Relaxed structures from a DFT study of Ge on C's site at the 30° Shockley partial in C (Fd-3m)

They can include metastable forms and reference structures, such as a clean host or a free molecule. Learned potentials proposed many of the starting structures, and made any amorphous part.

The defect in the dipole's cell (C575Ge, charge +2), relaxed in r2SCAN:
576
Lattice="13.4648 -12.3769 0.6472 12.7765 12.3769 -0.4994 0 0 10.0687" pbc="T T T"
C 7.859 4.346 -0.155
C 7.861 5.903 -0.17
C 10.812 3.854 -0.058
C 16.618 4.388 -0.078
C 12.256 5.912 -0.055
C 16.608 5.92 -0.089
C 9.331 6.426 -0.107
C 13.71 6.424 -0.051
C 18.054 6.436 -0.13
C 9.346 7.982 -0.089
C 9.4 1.784 -0.024
C 13.771 1.805 0.009
C 10.846 2.311 -0.018
C 15.207 2.326 -0.013
C 15.177 3.867 -0.047
C 12.265 4.369 -0.046
C 13.72 7.965 -0.035
C 10.824 8.487 -0.039
C 15.17 8.473 -0.045
C 10.881 10.034 0.021
C 15.195 10.014 -0.007
C 12.342 10.547 0.039
C 8.114 -0.29 0.133
C 12.394 -0.258 0.084
C 9.506 0.238 0.076
C 8.14 -1.852 0.206
C 16.804 -1.785 0.185
C 18.377 -4.363 0.309
C 6.735 -3.939 0.311
C 6.733 -2.451 0.302
C 5.278 -4.424 0.373
C 19.851 -3.837 0.379
C 19.838 -2.241 0.386
C 3.851 -1.858 0.466
C 21.388 -1.758 0.609
C 3.886 -0.279 0.56
C 2.505 0.253 0.625
C 2.629 1.818 0.745
C 25.886 -0.258 0.768
C 24.468 0.272 0.805
C 4.128 2.317 0.806
C 21.51 -0.207 0.871
C 4.16 3.864 0.866
C 21.67 2.396 0.995
C 21.683 3.919 1.01
C 5.642 4.356 0.979
C 7.122 6.441 1.046
C 20.231 1.912 1.114
C 8.607 3.839 1.14
C 18.787 4.418 1.109
C 18.781 5.937 1.105
C 6.025 -0.434 1.201
C 7.181 1.745 1.155
C 15.943 1.82 1.247
C 8.637 2.293 1.188
C 17.37 2.354 1.203
C 13 3.858 1.222
C 17.347 3.889 1.169
C 10.069 4.364 1.179
C 14.446 4.374 1.212
C 10.063 5.914 1.168
C 14.436 5.913 1.202
C 11.527 6.425 1.199
C 15.883 6.426 1.183
C 11.541 7.971 1.219
C 15.888 7.959 1.193
C 13.003 8.481 1.234
C 14.57 -0.25 1.332
C 18.888 -0.194 1.318
C 11.654 0.253 1.333
C 16 0.274 1.306
C 11.59 1.798 1.265
C 13.033 2.316 1.256
C 13.044 10.027 1.281
C 14.497 10.539 1.279
C 11.754 -10.535 1.39
C 13.208 -10.025 1.389
C 13.241 -8.48 1.433
C 14.702 -7.974 1.449
C 13.231 -3.858 1.443
C 13.191 -2.314 1.41
C 10.284 -1.814 1.418
C 14.628 -1.797 1.403
C 10.224 -0.27 1.36
C 7.345 0.203 1.352
C 10.352 -7.955 1.473
C 10.353 -6.422 1.482
C 14.712 -6.427 1.468
C 11.8 -5.911 1.462
C 16.175 -5.919 1.499
C 11.786 -4.372 1.453
C 16.164 -4.369 1.487
C 8.885 -3.88 1.496
C 17.627 -3.849 1.528
C 8.858 -2.342 1.464
C 17.589 -2.298 1.483
C 6.008 -1.906 1.55
C 19.055 -1.749 1.534
C 20.214 0.439 1.464
C 19.117 -6.453 1.621
C 7.456 -5.932 1.56
C 7.449 -4.412 1.556
C 20.596 -4.365 1.684
C 4.556 -3.913 1.655
C 4.572 -2.389 1.671
C 22.079 -3.867 1.799
C 4.737 0.215 1.794
C 22.116 -2.316 1.863
C 23.621 -1.816 1.924
C 1.786 -0.267 1.865
C 0.368 0.262 1.903
C 23.742 -0.25 2.043
C 22.358 0.283 2.106
C 4.864 1.767 2.061
C 22.391 1.862 2.199
C 6.384 2.247 2.304
C 6.384 3.823 2.286
C 20.959 4.429 2.292
C 7.856 5.918 2.339
C 19.504 2.457 2.362
C 19.502 3.943 2.353
C 7.857 4.352 2.357
C 16.62 4.39 2.438
C 16.609 5.921 2.428
C 9.327 6.431 2.408
C 18.056 6.436 2.387
C 9.34 7.988 2.427
C 18.117 0.297 2.53
C 9.392 1.781 2.495
C 13.773 1.806 2.525
C 18.092 1.861 2.457
C 10.843 2.308 2.5
C 15.208 2.326 2.503
C 10.81 3.853 2.459
C 15.179 3.867 2.47
C 12.265 4.368 2.471
C 12.256 5.912 2.462
C 13.711 6.424 2.466
C 13.723 7.967 2.481
C 10.816 8.489 2.477
C 15.176 8.476 2.471
C 10.858 10.037 2.529
C 15.21 10.019 2.507
C 13.915 -10.546 2.635
C 12.399 -0.257 2.599
C 16.723 -0.235 2.586
C 9.466 0.24 2.607
C 13.83 0.261 2.58
C 12.33 10.548 2.552
C 11.05 -10.011 2.674
C 15.386 -10.034 2.657
C 11.071 -8.47 2.711
C 15.424 -8.49 2.709
C 12.521 -7.964 2.701
C 12.528 -6.423 2.717
C 13.981 -5.914 2.72
C 9.615 -4.383 2.743
C 13.967 -4.37 2.711
C 11.054 -3.863 2.711
C 15.42 -3.857 2.723
C 11.02 -2.322 2.678
C 15.379 -2.311 2.681
C 8.117 -1.833 2.728
C 12.452 -1.803 2.655
C 16.825 -1.786 2.688
C 8.022 -0.299 2.661
C 16.898 -7.989 2.757
C 8.182 -6.432 2.795
C 16.91 -6.435 2.775
C 9.628 -5.915 2.753
C 18.381 -5.926 2.841
C 18.378 -4.361 2.823
C 6.716 -3.896 2.833
C 6.699 -2.351 2.824
C 5.276 -4.415 2.891
C 19.855 -3.833 2.89
C 19.855 -2.26 2.862
C 3.887 -1.857 2.981
C 21.399 -1.775 3.109
C 3.991 -0.298 3.064
C 2.552 0.248 3.123
C 20.269 0.435 3.173
C 25.871 -0.259 3.292
C 21.583 -0.219 3.322
C 24.45 0.271 3.33
C 2.641 1.813 3.256
C 4.133 2.309 3.317
C 4.163 3.861 3.379
C 20.256 1.908 3.538
C 21.679 2.4 3.491
C 21.686 3.921 3.521
C 5.643 4.355 3.494
C 18.787 4.418 3.635
C 18.781 5.937 3.63
C 7.121 6.441 3.56
C 7.159 1.738 3.681
C 8.63 2.286 3.705
C 17.369 2.355 3.718
C 8.604 3.835 3.653
C 13 3.859 3.738
C 17.346 3.889 3.688
C 10.068 4.362 3.694
C 14.446 4.374 3.729
C 10.063 5.913 3.682
C 14.436 5.913 3.719
C 11.527 6.424 3.714
C 15.882 6.425 3.7
C 11.542 7.971 3.732
C 15.887 7.957 3.712
C 13.004 8.481 3.748
C 18.962 -0.194 3.753
C 11.658 0.254 3.842
C 15.992 0.273 3.827
C 11.591 1.798 3.78
C 15.941 1.82 3.765
C 13.033 2.316 3.773
C 13.046 10.026 3.789
C 14.5 10.539 3.789
C 11.748 -10.537 3.909
C 13.205 -10.025 3.908
C 13.19 -2.314 3.923
C 10.286 -1.814 3.93
C 14.628 -1.798 3.914
C 10.231 -0.268 3.867
C 14.566 -0.25 3.853
C 7.269 0.202 3.936
C 13.239 -8.48 3.951
C 10.353 -7.954 3.988
C 14.701 -7.973 3.966
C 10.354 -6.421 3.999
C 14.712 -6.427 3.984
C 11.8 -5.911 3.98
C 16.175 -5.918 4.015
C 11.786 -4.372 3.97
C 16.165 -4.367 4.002
C 8.886 -3.88 4.008
C 13.231 -3.858 3.96
C 17.629 -3.846 4.038
C 8.86 -2.342 3.976
C 17.593 -2.291 3.983
C 19.074 -1.739 3.989
C 19.117 -6.453 4.135
C 7.456 -5.932 4.069
C 7.449 -4.412 4.063
C 20.593 -4.363 4.201
C 4.552 -3.917 4.178
C 4.562 -2.396 4.207
C 5.983 -1.903 4.16
C 22.075 -3.864 4.322
C 22.111 -2.31 4.382
C 23.609 -1.812 4.443
C 1.798 -0.269 4.369
C 4.658 0.221 4.376
C 0.378 0.261 4.407
C 5.97 -0.431 4.524
C 23.695 -0.245 4.576
C 22.254 0.302 4.634
C 4.843 1.775 4.59
C 22.357 1.861 4.717
C 6.376 2.257 4.824
C 6.381 3.823 4.803
C 20.962 4.421 4.808
C 7.862 5.9 4.848
C 19.536 2.356 4.873
C 19.521 3.901 4.866
C 7.859 4.345 4.869
C 16.608 5.919 4.946
C 9.33 6.426 4.922
C 18.054 6.436 4.904
C 9.346 7.983 4.942
C 18.194 0.331 5.017
C 9.4 1.783 5.009
C 13.771 1.805 5.043
C 18.109 1.851 4.958
C 10.846 2.311 5.016
C 15.207 2.326 5.019
C 10.811 3.854 4.975
C 15.177 3.867 4.987
C 12.265 4.369 4.988
C 16.618 4.388 4.955
C 12.256 5.912 4.978
C 13.71 6.424 4.983
C 13.72 7.965 4.998
C 10.824 8.488 4.989
C 15.17 8.473 4.988
C 10.88 10.035 5.035
C 15.195 10.014 5.026
C 13.919 -10.547 5.148
C 12.393 -0.258 5.118
C 16.753 -0.232 5.082
C 9.506 0.238 5.111
C 13.825 0.26 5.097
C 12.342 10.547 5.059
C 11.037 -10.016 5.192
C 15.389 -10.036 5.171
C 11.066 -8.473 5.228
C 15.425 -8.491 5.223
C 12.519 -7.966 5.219
C 12.527 -6.423 5.234
C 13.981 -5.914 5.237
C 13.968 -4.37 5.227
C 11.053 -3.863 5.229
C 15.42 -3.855 5.237
C 11.019 -2.321 5.195
C 15.371 -2.308 5.186
C 8.14 -1.852 5.241
C 12.453 -1.803 5.172
C 16.807 -1.783 5.184
C 8.114 -0.29 5.168
C 16.898 -7.992 5.272
C 8.18 -6.431 5.311
C 16.909 -6.437 5.291
C 9.627 -5.915 5.27
C 9.613 -4.382 5.26
C 18.375 -4.363 5.337
C 6.735 -3.938 5.346
C 6.733 -2.451 5.337
C 19.823 -2.235 5.332
C 18.379 -5.93 5.356
C 5.278 -4.424 5.407
C 19.843 -3.835 5.403
C 3.851 -1.858 5.5
C 21.386 -1.759 5.636
C 3.886 -0.279 5.593
C 2.504 0.252 5.658
C 25.885 -0.259 5.796
C 24.466 0.272 5.833
C 2.629 1.817 5.779
C 4.127 2.315 5.839
C 21.507 -0.209 5.906
C 4.159 3.86 5.899
C 21.669 2.397 6.026
C 21.682 3.919 6.042
C 5.641 4.351 6.011
C 20.232 1.91 6.149
C 18.787 4.416 6.143
C 18.781 5.936 6.14
C 7.132 6.41 6.061
C 6.025 -0.434 6.235
C 7.181 1.745 6.189
C 8.637 2.293 6.221
C 17.372 2.35 6.232
C 8.607 3.839 6.171
C 17.349 3.885 6.202
C 10.07 4.364 6.212
C 14.447 4.374 6.246
C 10.064 5.913 6.201
C 14.436 5.913 6.237
C 11.527 6.425 6.232
C 15.883 6.426 6.217
C 15.888 7.959 6.227
C 18.858 -0.161 6.299
C 16.001 0.275 6.335
C 11.59 1.798 6.299
C 15.944 1.819 6.278
C 13.033 2.316 6.291
C 13 3.858 6.256
C 11.542 7.972 6.251
C 13.004 8.481 6.267
C 13.042 10.027 6.31
C 14.495 10.539 6.311
C 11.754 -10.535 6.42
C 13.208 -10.025 6.422
C 13.195 -2.314 6.441
C 14.635 -1.796 6.431
C 18.937 -1.665 6.377
C 10.224 -0.269 6.394
C 14.572 -0.25 6.364
C 7.345 0.204 6.386
C 11.655 0.253 6.367
C 13.24 -8.481 6.466
C 10.352 -7.955 6.506
C 14.701 -7.975 6.482
C 10.353 -6.422 6.516
C 14.711 -6.428 6.501
C 11.801 -5.911 6.496
C 16.174 -5.922 6.531
C 11.787 -4.371 6.487
C 16.165 -4.369 6.519
C 8.885 -3.88 6.531
C 13.233 -3.857 6.477
C 8.858 -2.342 6.499
C 17.552 -2.282 6.47
C 10.285 -1.814 6.453
C 20.21 0.434 6.488
C 19.115 -6.464 6.65
C 7.456 -5.932 6.594
C 7.449 -4.412 6.59
C 17.626 -3.85 6.552
C 6.007 -1.906 6.584
C 20.608 -4.423 6.708
C 4.556 -3.914 6.69
C 4.572 -2.389 6.705
C 22.094 -3.876 6.839
C 4.736 0.214 6.828
C 22.181 -2.309 6.895
C 23.652 -1.818 6.938
C 1.786 -0.268 6.898
C 0.367 0.261 6.935
C 23.752 -0.245 7.071
C 22.372 0.305 7.136
C 4.864 1.766 7.096
C 22.397 1.871 7.228
C 6.383 2.245 7.339
C 6.384 3.82 7.321
C 20.959 4.428 7.326
C 19.504 2.453 7.397
C 19.502 3.941 7.388
C 7.86 4.346 7.392
C 7.862 5.906 7.376
C 9.331 6.426 7.444
C 18.056 6.435 7.421
C 9.392 1.782 7.53
C 18.092 1.86 7.492
C 10.843 2.308 7.535
C 15.21 2.325 7.537
C 10.81 3.853 7.493
C 15.179 3.866 7.504
C 12.265 4.368 7.505
C 16.621 4.387 7.473
C 12.256 5.912 7.496
C 16.609 5.92 7.463
C 13.711 6.424 7.5
C 9.35 7.982 7.464
C 13.722 7.967 7.515
C 10.824 8.488 7.512
C 15.175 8.476 7.505
C 15.208 10.019 7.541
C 12.401 -0.257 7.634
C 16.72 -0.231 7.62
C 9.466 0.24 7.641
C 13.833 0.26 7.614
C 18.112 0.303 7.562
C 13.774 1.805 7.56
C 10.872 10.035 7.566
C 12.335 10.547 7.587
C 13.914 -10.548 7.668
C 11.053 -10.006 7.706
C 15.384 -10.037 7.691
C 11.073 -8.468 7.745
C 15.421 -8.494 7.743
C 12.522 -7.963 7.735
C 13.97 -4.369 7.745
C 11.056 -3.863 7.746
C 11.022 -2.322 7.712
C 15.382 -2.309 7.716
C 12.457 -1.803 7.689
C 16.822 -1.777 7.718
C 8.022 -0.298 7.695
C 16.892 -7.998 7.791
C 16.902 -6.451 7.809
C 8.183 -6.432 7.829
C 12.529 -6.422 7.751
C 9.628 -5.915 7.787
C 13.982 -5.913 7.755
C 9.616 -4.383 7.777
C 15.424 -3.855 7.757
Ge 19.903 -2.231 7.838
C 8.117 -1.833 7.763
C 18.361 -5.956 7.875
C 5.276 -4.416 7.925
C 18.368 -4.41 7.862
C 19.859 -4.04 7.937
C 6.716 -3.896 7.867
C 6.699 -2.351 7.858
C 3.886 -1.857 8.015
C 3.99 -0.299 8.098
C 21.612 -1.704 8.197
C 2.551 0.247 8.158
C 20.278 0.427 8.22
C 25.875 -0.259 8.327
C 2.64 1.812 8.291
C 21.638 -0.18 8.37
C 24.456 0.272 8.365
C 4.132 2.307 8.352
C 4.161 3.857 8.415
C 21.681 2.403 8.527
C 5.642 4.349 8.531
C 20.256 1.906 8.575
C 21.687 3.921 8.556
C 7.131 6.415 8.615
C 7.159 1.738 8.717
C 8.63 2.287 8.741
C 8.604 3.836 8.692
C 17.347 3.887 8.725
C 10.068 4.361 8.731
C 18.787 4.416 8.67
C 10.063 5.911 8.72
C 18.781 5.936 8.664
C 15.882 6.425 8.734
C 15.886 7.957 8.746
C 18.942 -0.175 8.826
C 11.592 1.798 8.814
C 15.942 1.819 8.803
C 13.034 2.316 8.807
C 17.37 2.35 8.759
C 13.001 3.858 8.773
C 14.447 4.374 8.763
C 14.436 5.912 8.754
C 11.527 6.424 8.75
C 11.543 7.97 8.77
C 13.005 8.481 8.784
C 13.045 10.026 8.828
C 14.499 10.539 8.825
C 11.75 -10.535 8.944
C 13.206 -10.025 8.943
C 10.231 -0.268 8.901
C 14.568 -0.25 8.891
C 11.659 0.253 8.876
C 15.994 0.273 8.866
C 13.239 -8.48 8.985
C 10.354 -7.953 9.022
C 14.7 -7.974 9.001
C 10.355 -6.421 9.033
C 14.711 -6.427 9.02
C 11.801 -5.91 9.014
C 11.787 -4.371 9.004
C 16.166 -4.368 9.039
C 8.886 -3.88 9.042
C 13.233 -3.857 8.995
C 8.86 -2.342 9.01
C 13.194 -2.314 8.96
C 10.287 -1.814 8.964
C 14.633 -1.796 8.954
C 7.269 0.202 8.971
C 7.456 -5.933 9.104
C 16.174 -5.922 9.051
C 7.449 -4.413 9.097
C 17.63 -3.853 9.083
C 17.569 -2.284 9.057
C 19.116 -6.466 9.175
C 4.552 -3.917 9.212
C 4.561 -2.396 9.242
C 5.982 -1.904 9.194
C 18.96 -1.679 9.216
C 20.602 -4.412 9.251
C 22.088 -3.87 9.357
C 22.173 -2.302 9.447
C 1.798 -0.269 9.405
C 4.657 0.221 9.411
C 0.378 0.261 9.443
C 23.641 -1.815 9.505
C 5.969 -0.431 9.558
C 23.71 -0.241 9.619
C 4.843 1.775 9.625
C 22.275 0.322 9.677
C 22.364 1.87 9.757
C 6.381 3.823 9.841
C 20.962 4.42 9.843
C 6.376 2.257 9.86
C 19.536 2.356 9.912
C 19.521 3.901 9.901
C 18.109 1.852 10.013
C 16.754 -0.234 10.13
C 13.826 0.26 10.133
C 18.195 0.327 10.087
C 13.919 -10.547 10.183
C 11.041 -10.011 10.229
C 15.389 -10.037 10.206
C 11.019 -2.321 10.23
C 15.372 -2.308 10.241
C 12.453 -1.803 10.207
C 11.068 -8.471 10.264
C 15.425 -8.491 10.259
C 12.52 -7.965 10.254
C 16.898 -7.992 10.308
C 8.18 -6.431 10.346
C 12.527 -6.423 10.268
C 16.91 -6.437 10.327
C 9.627 -5.915 10.305
C 13.981 -5.914 10.273
C 9.613 -4.382 10.295
C 13.968 -4.37 10.263
C 11.054 -3.863 10.263
C 15.42 -3.856 10.276
C 18.38 -5.931 10.395
